- a-InGaO (In:Ga = 2:1), In atom (with a share of the trapped electrons; neighbours O at 2.12, 2.25, 2.27 and 2.29 Å; nearest metal Ga at 2.75 Å; 1.97 Å from the defect) at an O vacancy holding one H (charge -1; as H on metal; the missing O was bonded to 2 In and 1 Ga; nearest metals Ga at 1.5 Å, In at 2.0 Å, In at 2.6 Å, In at 3.2 Å and Ga at 3.2 Å): HSE06 on r2SCAN geometries (remark: such values missed their lab check, which had only other elements; a learned potential made the glass; it may ionize in a larger cell; metals trap two of the electrons, and in HSE06 such forms are almost never as stable as charge +1) indium-115 quadrupolar coupling C_Q -138 MHz, EFG tensor asymmetry 0.37
- polar orthorhombic hafnium oxide (space group #29), Hf-site Si (Si_Hf), total spin moment of 1 μB in the +1 charge state and 0 μB in the 0 charge state: HSE06 + one-dimensional multiphonon theory (remark: from an extrapolated curve; such values missed their lab check badly, and real capture can be far faster) σ_p (direct multiphonon, 150 K, q = 0) 3.6e-15 cm²